{"compound": "gaseous AlH(OSiMe3)", "system": "name: hydrido(trimethylsiloxo)aluminium", "method": "ωB97X-D3(BJ)", "vibrational zero-point energy [eV]": 3.309}